W₅Si₃(110) [I4/mcm] on top of C(111) [Fd3̄m], fit 3 | r2SCAN+rVV10 | shortest interatomic distance across the interface: 1.91 Å
GaSe(0001) [P6̄m2] on top of Si(111) [Fd3̄m], fit 2 | r2SCAN+rVV10 | shortest interatomic distance across the interface: 2.72 Å
P63/mmc Zr(0001) on P63mc AlN(11-20), fit 2 | r2SCAN+rVV10 | shortest interatomic distance across the interface: 2.36 Å | interface dipole: 0.958 eV
PtCoO₂(011̄2) [R3̄m] on top of MgSb₂O₆(001) [P4₂/mnm], fit 2 | r2SCAN+rVV10 | shortest interatomic distance across the interface: 1.83 Å | interface dipole: -0.932 eV
W(110) [Pm3̄n] on top of InGaSb₂(112) [P4̄m2] [zincblende (110)] | r2SCAN+rVV10 | shortest interatomic distance across the interface: 2.64 Å | interface dipole: 0.305 eV
CuTe(001) [Pmmn] on top of CdCl₂(0001) [R3̄m] | r2SCAN+rVV10 | shortest interatomic distance across the interface: 3.78 Å | interface dipole: 0.0305 eV
TiN(100) [Fm3̄m] on top of KF(100) [Fm3̄m] | r2SCAN+rVV10 | shortest interatomic distance across the interface: 2.23 Å | interface dipole: 1.83 eV
W₂B(101) [I4/mcm] on top of SnO₂(101) [P4₂/mnm] | r2SCAN+rVV10 | shortest interatomic distance across the interface: 1.86 Å | interface dipole: -1.39 eV
Ti(0001) [P6₃/mmc] on top of CaI₂(0001) [P3̄m1] | r2SCAN+rVV10 | shortest interatomic distance across the interface: 2.90 Å | interface dipole: 1.46 eV
SmRh(110) [Pm3̄m] on top of AlSb(110) [F4̄3m] | r2SCAN+rVV10 | shortest interatomic distance across the interface: 2.43 Å | interface dipole: -0.913 eV
YSi(111) [Cmcm] on top of AlN(101̄0) [P6₃mc] | r2SCAN+rVV10 | shortest interatomic distance across the interface: 1.91 Å | interface dipole: -0.122 eV
TiRe(110) [Pm3̄m] on top of AlN(112̄0) [P6₃mc] | r2SCAN+rVV10 | shortest interatomic distance across the interface: 1.98 Å | interface dipole: 0.933 eV
TbHg(110) [Pm3̄m] on top of In₂O₃(110) [Ia3̄] | r2SCAN+rVV10 | shortest interatomic distance across the interface: 2.11 Å | interface dipole: -0.444 eV
TaO₂(100) [P4₂/mnm] on top of CuCrO₂(112̄0) [R3̄m] | r2SCAN+rVV10 | shortest interatomic distance across the interface: 1.91 Å | interface dipole: 0.562 eV
Fe(100) [Im3̄m] on top of CaS(100) [Fm3̄m] | r2SCAN+rVV10 | shortest interatomic distance across the interface: 3.33 Å | interface dipole: 1.43 eV
I4/mmm Pt2Si(100) on P21/c HfO2(111) | r2SCAN+rVV10 | shortest interatomic distance across the interface: 1.71 Å | interface dipole: 0.905 eV
P-3m1 BaMg2P2(0001) on Fd-3m Si(111), fit 2 | r2SCAN+rVV10 | shortest interatomic distance across the interface: 2.38 Å
Pt(111) [Fm3̄m] on top of PbI₂(0001) [P6₃mc] [4H polytype] | r2SCAN+rVV10 | shortest interatomic distance across the interface: 2.74 Å | interface dipole: 1.19 eV
F-43m CdS(100) on Fd-3m CoAl2O4(100), fit 2 | r2SCAN+rVV10 | shortest interatomic distance across the interface: 2.24 Å | interface dipole: 1.09 eV
Ag(110) [Fm3̄m] on top of BeTe(110) [F4̄3m] | r2SCAN+rVV10 | shortest interatomic distance across the interface: 2.45 Å | interface dipole: -0.230 eV
Pmmn TaNi3(100) on Pnma GeSe(100) | r2SCAN+rVV10 | shortest interatomic distance across the interface: 2.38 Å | interface dipole: 0.876 eV
ThIr₅(0001) [P6/mmm] on top of Li₃Sb(111) [Fm3̄m] | r2SCAN+rVV10 | shortest interatomic distance across the interface: 2.45 Å | interface dipole: 2.59 eV
YGa₂(101̄1) [P6/mmm] on top of KTaO₃(110) [Pm3̄m] | r2SCAN+rVV10 | shortest interatomic distance across the interface: 2.14 Å | interface dipole: 0.145 eV
Au(111) [Fm3̄m] on top of K₂PtCl₆(111) [Fm3̄m] | r2SCAN+rVV10 | shortest interatomic distance across the interface: 2.76 Å | interface dipole: 0.193 eV